1. gaseous RuCp2, name: bis(cyclopentadienyl)ruthenium: r2SCAN-D4//ωB97X-D3(BJ) (remark: not checked against measurements) adiabatic ionization energy 7.13 eV
2. a free-standing (112) film of 8 cation layers cut from tetragonal (P42/nmc) Hf0.5Zr0.5O2, indexed on a 3.6 × 3.6 × 5.2 Å cell, Hf and Zr in alternate planes, with 2 × (O replaced by 2 F) on each face per 37 Å² cell: r2SCAN+rVV10 (remark: the same calculation in HSE06 missed its lab check; the k-mesh can miss a band edge) E_vac − E_VBM(bulk) averaged over both surfaces 9.47 eV
3. otherwise H-passivated Si(110) surface, reaction SiHCl3(g) → SiCl3* + H* (dissociative adsorption) at two bonded surface atoms (bare Si and bare Si), slab model with a 1.25 nm² lateral cell: rev-vdW-DF2//r2SCAN+rVV10 (remark: r2SCAN+rVV10 missed its lab check on barriers) activation barrier relative to the adsorbed state 0.59 eV, ΔE_TS with reactants at infinite separation as reference 0.21 eV, reverse barrier height E_b,rev 2.31 eV, effective energy barrier (largest climb from any state to any later state on the path) 0.59 eV
4. amorphous In-Ga-Zn oxide (In:Ga:Zn = 2:1:1), Ga atom (with a share of the trapped electrons; neighbours O at 1.85, 1.87 and 1.90 Å; nearest metal In at 2.80 Å; 1.52 Å from the defect) at an O vacancy holding one H (charge -1; as H on metal; the missing O was bonded to 2 In and 1 Ga; nearest metals Ga at 1.5 Å, In at 1.7 Å, In at 2.3 Å, Ga at 3.8 Å and In at 3.9 Å): DFT (r2SCAN) (remark: not checked against measurements; a learned potential made the glass; metals trap two of the electrons, and in HSE06 such forms are almost never as stable as charge +1; without the cell's charged background, about 0.2 eV higher per unit of positive charge; with the core hole its sign may differ) initial-state ΔBE(Ga 1s) vs. the Ga mean in the defect-free film 0.16 eV, initial-state Ga 1s core-level binding energy shift relative to the same atom in the defect-free structure 0.32 eV